We ran DFT (r2SCAN) on the (1 4 1) surface plane of ZnMg2N2 (Ibam, no. 72) (remark: perhaps lowered by a distortion) and found that its surface energy is 1.19 J/m².

When the (1 0 0) surface plane of SnIr2TaZrSb (P-4m2, no. 115) is calculated with DFT (r2SCAN) (remark: may be polar), the surface energy is 2.05 J/m².

When the (1 1 4) surface plane of ZnCd2CuS4 (I-42m, no. 121) is calculated with DFT (r2SCAN), the surface energy is 0.53 J/m².

We ran r2SCAN+rVV10 on the (0001) surface plane of Sc6CsS9 (P-31m, no. 162) and found that its surface energy is 0.24 J/m².

We ran DFT (r2SCAN) on the (0001) surface of BeSi2B2 (P63mc) (remark: may be polar) and found that its surface energy is 1.67 J/m².

When the (1 0 -1) surface plane of Au2TbNa2Te4 (C2/m, no. 12) is calculated with DFT (r2SCAN), the surface energy is 0.27 J/m².

When the (101) surface of LiCuSc2Se4 (P21/m) is calculated with DFT (r2SCAN), the surface energy is 0.40 J/m².

We ran DFT (r2SCAN) on the (0001) surface of RuIrCu2 (P-3m1) and found that its surface energy is 1.54 J/m².

We ran r2SCAN+rVV10 on the (10-14) surface plane of ordered SrTe0.5S0.5 (R-3m, no. 166) and found that its surface energy is 0.46 J/m².

We ran r2SCAN+rVV10 on the (0 0 1) surface plane of IrGd2Te (P21/m, no. 11) and found that its surface energy is 0.67 J/m².

When the (112) surface of RuOsP (Pnma) is calculated with DFT (r2SCAN), the surface energy is 1.90 J/m².

We ran DFT (r2SCAN) on the (100) surface of PdGaSn (F-43m) and found that its surface energy is 0.94 J/m².

When the (111) surface of BaSr2TiO5 (P4/ncc) is calculated with r2SCAN+U, the surface energy is 0.95 J/m².

We ran DFT (r2SCAN) on the (011) surface of Ca5Pb2O8 (Immm) and found that its surface energy is 0.91 J/m².

When the (0001) surface of Na3Li3Sb2 (P3m1) is calculated with r2SCAN+rVV10, the surface energy is 0.32 J/m².

When the (1 0 -1) surface plane of WLiO2 (P-1, no. 2) is calculated with DFT (r2SCAN) (remark: may be polar), the surface energy is 1.71 J/m².